Calculated properties

* Si0.5Ge0.5(100) surface with OH bound to the Si atom and H to the Ge atom of each dimer, on alternating sides of the row, F atom (in F6Mo; bonded to Mo; accepting an H bond from O; one of 5 alike) of reacted MoF6 (split into F5Mo (on Ge) and F (on Si)), adsorbate coverage of 0.82 per nm²: HSE06 ΔSCF on r2SCAN+rVV10 geometries (remark: its lab check passed, but had no case like this; one random arrangement of the alloy; other products may be lower; less sure, as electrons probably drifted into a level that the hole pulls down) F 1s core ionization energy (relative to the vacuum level of the surface with no adsorbate, calibrated using one experimental peak) 689.06 eV
* GaAs (110) face with all top gallium sites singly occupied by OH and all top arsenic sites singly occupied by hydrogen, F atom (in F5W; bonded to W; F-W 1.85 Å; one of 4 alike) of the adsorbed product of the step O-H* + WF6 → O-WF5* + HF, adsorbate coverage of 0.74 per nm²: r2SCAN ΔSCF on r2SCAN+rVV10 geometries (remark: its lab check passed, but had no case like this; the surface is metastable, as it has a lower form; the product may have lower forms; less sure, as electrons probably drifted into a level that the hole pulls down) F 1s core ionization energy (relative to the vacuum level of the surface with no adsorbate, calibrated using one experimental peak) 690.42 eV
* clean Ge(100)-p(2×2) with buckled dimers, F atom (in F2S; bonded to S; one of 2 alike) of reacted SF4 (split into F2S (on Ge) and 2 × F (on Ge)), adsorbate coverage of 0.78 per nm²: PBEsol ΔSCF on r2SCAN+rVV10 geometries (remark: its lab check passed, but had no case like this; other products may be lower; less sure, as electrons probably drifted into a level that the hole pulls down) F 1s core ionization energy (relative to the vacuum level of the surface with no adsorbate, calibrated using one experimental peak) 690.77 eV
* bare Pt(111) surface, F atom (in F5W; bonded to W; F-W 1.86 Å; one of 4 alike) of the adsorbed product of the step WF6 → WF5* + F*, adsorbate coverage of 0.94 per nm²: r2SCAN ΔSCF on r2SCAN+rVV10 geometries (remark: its lab check passed, but had no case like this; the program warned about the relaxation's electronic state; the product may have lower forms) binding energy of the F 1s photoemission line (zero at the Fermi level, calibrated using one measured line) 683.99 eV
* amorphous HfO2 on single-layer WSe2, added F atom (bonded to 2 W at 2.09 to 2.14 Å with an angle of 96°; 2.0 Å into the monolayer WSe2 from the interface) at a Se vacancy with added 2 F (charge -2; 1.2 Å into the monolayer WSe2 from the interface) in a stack: HSE06 ΔSCF on HSE06+D3(BJ) geometries (remark: atoms' shifts narrowly missed their lab check; one small model of the interface) F 1s BE with respect to the VBM of monolayer WSe2 (calibrated to one measured peak) 683.11 eV
* surface-hydroxylated m-HfO2(-111) (2.3 OH_t and 2.3 OH_br per nm²), F atom (in F3S; bonded to S; F-S 1.70 Å) of reacted SF4 (split into F3S (on O) and F (on Hf)), adsorbate coverage of 0.76 per nm²: r2SCAN ΔSCF on r2SCAN+rVV10 geometries (remark: its lab check passed, but had no case like this; other products may be lower) F 1s core ionization energy (relative to the vacuum level of the surface with no adsorbate, calibrated using one experimental peak) 689.93 eV
* wurtzite (B4) ZnO with a bare (10-10) surface, F atom (bonded to Mo; F-Mo 1.83 Å; one of 2 alike) of intact adsorbed MoF6, adsorbate coverage of 0.75 per nm²: HSE06 ΔSCF on r2SCAN+rVV10 geometries (remark: its lab check passed, but had no case like this; at best metastable, as a reacted form is lower; a bond of the surface opens; less sure, as electrons probably drifted into a level that the hole pulls down) F 1s core ionization energy (relative to the vacuum level of the surface with no adsorbate, calibrated using one experimental peak) 690.37 eV
* amorphous Al2O3 on monolayer MoS2, added F atom (bonded to 2 Al at 1.77 to 2.04 Å with an angle of 126°; 2.0 Å into the amorphous Al2O3 from the interface) at an O dangling bond (backed by two Al) with F in place of the O (charge 0; 2.0 Å into the amorphous Al2O3 from the interface) in a stack: r2SCAN ΔSCF on HSE06+D3(BJ) geometries (remark: atoms' shifts narrowly missed their lab check; one small model of the interface) F 1s BE with respect to the VBM of monolayer MoS2 (calibrated to one measured peak) 684.87 eV
* bare Pd(111) surface, F atom (bonded to C; one of 6 alike) of intact adsorbed hexafluoroacetylacetone (enol), adsorbate coverage of 0.95 per nm²: PBEsol ΔSCF on r2SCAN+rVV10 geometries (remark: its lab check passed, but had no case like this) binding energy of the F 1s photoemission line (zero at the Fermi level, calibrated using one measured line) 686.95 eV
* fluorinated anatase TiO2(101) slab with F densities of 5.2 nm⁻² (terminal) and 5.2 nm⁻² (bridging), surface F atom (bonded to Ti, and to Hf of the adsorbate; level with the adsorbate-free surface's top heavy atom) beside intact adsorbed HfCl4, adsorbate coverage of 0.86 per nm²: HSE06 ΔSCF on r2SCAN+rVV10 geometries (remark: its lab check passed, but had no case like this) F 1s core ionization energy (relative to the vacuum level of the surface with no adsorbate, calibrated using one experimental peak) 691.54 eV
* bare GaN (10-10) substrate, F atom (in C5HF6O2; bonded to C; F-C 1.34 Å; one of 3 alike) of reacted hexafluoroacetylacetone (enol) (split into C5HF6O2 (on Ga and N) and H (on N)), adsorbate coverage of 1.01 per nm²: PBEsol ΔSCF on r2SCAN+rVV10 geometries (remark: its lab check passed, but had no case like this; other products may be lower) F 1s core ionization energy (relative to the vacuum level of the surface with no adsorbate, calibrated using one experimental peak) 692.44 eV
* bare Mo(110) surface, F atom (bonded to C, and to Mo of the surface) of intact adsorbed CH3F, adsorbate coverage of 0.89 per nm²: r2SCAN ΔSCF on r2SCAN+rVV10 geometries (remark: its lab check passed, but had no case like this) binding energy of the F 1s photoemission line (zero at the Fermi level, calibrated using one measured line) 686.90 eV